DFT results

Compound  System  Method  Si-F Wiberg bond order (bond to the leaving group)  Intrinsic atomic orbital charge on the central Si [e]  Intrinsic atomic orbital charge on the leaving F [e]
the second intermediate in the aqueous cleavage of the Si-F bond of Si(OH)3-F by water  2 further explicit waters, in pure water, associative path; at this point: adduct  ωB97M-V/SMD//B3LYP-D4  0.47  1.92  -0.67
third transition state in the aqueous cleavage of the Si-F bond of Si(OH)3-F by water  6 further explicit waters, in pure water, associative path; at this point: Si-F breaks  ωB97M-V/SMD//B3LYP-D4  0.18  1.93  -0.72